PBE0-D3(BJ)//ωB97X-D3(BJ) run on gaseous GaMe3, name: trimethylgallium (TMGa) finished: ionisation energy (vertical) = 9.37 eV
rev-vdW-DF2//r²SCAN+rVV10 run on ClF3 adsorbed on hydroxylated wurtzite ZnO(10-10), with 3.0 terminal OH, 3.0 bridging OH and 3.0 H2O per nm², coverage 0.75 per nm², intact (remark: not checked against measurements; partly dissociated, with a bond stretched by over 18%; at best metastable, as a reacted form is lower in r2SCAN+rVV10; a bond of the surface opens) finished: adsorbate binding energy E_b (more negative = stronger binding) = -1.11 eV
ωB97M-V//PBE0-D3(BJ) run on gas-phase reaction Hf(N(CH3)2)3Cp → Hf(N(CH3)2)3 + Cp (remark: not checked against measurements) finished: ΔH_rxn at 298 K = 430.1 kJ/mol
r²SCAN+rVV10 run on polar orthorhombic HfO2 (space group 29) with cation-site Ba at 3.12% and compensating O vacancies on 1.56% of the O sublattice, (001) film at +2% biaxial strain, one quasi-random Hf31BaO63 cell, single domain, axis 1 the long one and 3 along the polarization as counted from fluorite (remark: not checked against measurements) finished: elastic tensor component C11 = 246 GPa, elastic tensor component C22 = 351 GPa, elastic tensor component C33 = 347 GPa, elastic tensor component C23 = 102 GPa, elastic tensor component C13 = 64 GPa, elastic tensor component C12 = 69 GPa